Relaxed structures from a DFT study of HCOO adsorbed on Ir(100)

They can include metastable forms and reference structures, such as a clean host or a free molecule. Learned potentials proposed many of the starting structures, and made any amorphous part.

A slab (CHIr80O2), relaxed in rev-vdW-DF2 with the first 48 atoms held:
84
Lattice="10.9144 0 0 0 10.9144 0 0 0 25" pbc="T T F"
Ir 0 0 6
Ir 2.729 0 6
Ir 5.457 0 6
Ir 8.186 0 6
Ir 0 2.729 6
Ir 2.729 2.729 6
Ir 5.457 2.729 6
Ir 8.186 2.729 6
Ir 0 5.457 6
Ir 2.729 5.457 6
Ir 5.457 5.457 6
Ir 8.186 5.457 6
Ir 0 8.186 6
Ir 2.729 8.186 6
Ir 5.457 8.186 6
Ir 8.186 8.186 6
Ir 1.364 1.364 7.929
Ir 4.093 1.364 7.929
Ir 6.822 1.364 7.929
Ir 9.55 1.364 7.929
Ir 1.364 4.093 7.929
Ir 4.093 4.093 7.929
Ir 6.822 4.093 7.929
Ir 9.55 4.093 7.929
Ir 1.364 6.822 7.929
Ir 4.093 6.822 7.929
Ir 6.822 6.822 7.929
Ir 9.55 6.822 7.929
Ir 1.364 9.55 7.929
Ir 4.093 9.55 7.929
Ir 6.822 9.55 7.929
Ir 9.55 9.55 7.929
Ir 0 0 9.859
Ir 2.729 0 9.859
Ir 5.457 0 9.859
Ir 8.186 0 9.859
Ir 0 2.729 9.859
Ir 2.729 2.729 9.859
Ir 5.457 2.729 9.859
Ir 8.186 2.729 9.859
Ir 0 5.457 9.859
Ir 2.729 5.457 9.859
Ir 5.457 5.457 9.859
Ir 8.186 5.457 9.859
Ir 0 8.186 9.859
Ir 2.729 8.186 9.859
Ir 5.457 8.186 9.859
Ir 8.186 8.186 9.859
Ir 1.366 1.364 11.806
Ir 4.103 1.364 11.845
Ir 6.811 1.364 11.845
Ir 9.548 1.364 11.806
Ir 1.367 4.098 11.81
Ir 4.103 4.079 11.834
Ir 6.811 4.079 11.834
Ir 9.548 4.098 11.81
Ir 1.362 6.822 11.814
Ir 4.089 6.822 11.81
Ir 6.826 6.822 11.81
Ir 9.553 6.822 11.814
Ir 1.367 9.545 11.81
Ir 9.548 9.545 11.81
Ir 4.103 9.564 11.834
Ir 6.811 9.564 11.834
Ir 0 -0.001 13.63
Ir 0 2.729 13.63
Ir 2.698 2.732 13.634
Ir 8.216 2.732 13.634
Ir 0 5.456 13.636
Ir 2.725 5.46 13.639
Ir 5.457 5.481 13.634
Ir 8.19 5.46 13.639
Ir 0 8.187 13.636
Ir 2.725 8.183 13.639
Ir 5.457 8.163 13.634
Ir 8.19 8.183 13.639
Ir 2.698 10.912 13.634
Ir 8.216 10.912 13.634
Ir 5.457 2.777 13.722
Ir 5.457 10.866 13.722
O 5.459 0.226 15.784
O 5.458 2.503 15.784
C 5.46 1.365 16.339
H 5.461 1.364 17.443

A slab (CHIr80O2), relaxed in rev-vdW-DF2 with the first 48 atoms held:
84
Lattice="10.9144 0 0 0 10.9144 0 0 0 25" pbc="T T F"
Ir 0 0 6
Ir 2.729 0 6
Ir 5.457 0 6
Ir 8.186 0 6
Ir 0 2.729 6
Ir 2.729 2.729 6
Ir 5.457 2.729 6
Ir 8.186 2.729 6
Ir 0 5.457 6
Ir 2.729 5.457 6
Ir 5.457 5.457 6
Ir 8.186 5.457 6
Ir 0 8.186 6
Ir 2.729 8.186 6
Ir 5.457 8.186 6
Ir 8.186 8.186 6
Ir 1.364 1.364 7.929
Ir 4.093 1.364 7.929
Ir 6.822 1.364 7.929
Ir 9.55 1.364 7.929
Ir 1.364 4.093 7.929
Ir 4.093 4.093 7.929
Ir 6.822 4.093 7.929
Ir 9.55 4.093 7.929
Ir 1.364 6.822 7.929
Ir 4.093 6.822 7.929
Ir 6.822 6.822 7.929
Ir 9.55 6.822 7.929
Ir 1.364 9.55 7.929
Ir 4.093 9.55 7.929
Ir 6.822 9.55 7.929
Ir 9.55 9.55 7.929
Ir 0 0 9.859
Ir 2.729 0 9.859
Ir 5.457 0 9.859
Ir 8.186 0 9.859
Ir 0 2.729 9.859
Ir 2.729 2.729 9.859
Ir 5.457 2.729 9.859
Ir 8.186 2.729 9.859
Ir 0 5.457 9.859
Ir 2.729 5.457 9.859
Ir 5.457 5.457 9.859
Ir 8.186 5.457 9.859
Ir 0 8.186 9.859
Ir 2.729 8.186 9.859
Ir 5.457 8.186 9.859
Ir 8.186 8.186 9.859
Ir 1.364 1.355 11.804
Ir 4.105 1.372 11.827
Ir 6.822 1.379 11.831
Ir 9.538 1.372 11.827
Ir 1.364 4.094 11.808
Ir 4.09 4.095 11.827
Ir 9.553 4.095 11.827
Ir 1.364 6.83 11.802
Ir 4.106 6.808 11.828
Ir 6.822 6.809 11.821
Ir 9.537 6.807 11.828
Ir 1.364 9.55 11.816
Ir 4.086 9.547 11.805
Ir 6.822 9.55 11.797
Ir 9.557 9.547 11.805
Ir 6.822 4.095 11.854
Ir 0.022 2.725 13.63
Ir 2.707 2.725 13.63
Ir 0.018 5.461 13.633
Ir 2.711 5.461 13.633
Ir 0.004 8.189 13.636
Ir 2.724 8.189 13.636
Ir 5.454 8.213 13.634
Ir 8.19 8.213 13.634
Ir 0.004 10.908 13.637
Ir 2.725 10.908 13.637
Ir 5.455 10.875 13.636
Ir 8.188 10.875 13.636
Ir 5.41 2.63 13.701
Ir 8.233 2.63 13.701
Ir 5.429 5.552 13.695
Ir 8.214 5.552 13.695
O 5.665 4.128 15.331
O 7.977 4.128 15.331
C 6.821 3.583 15.619
H 6.821 2.804 16.393
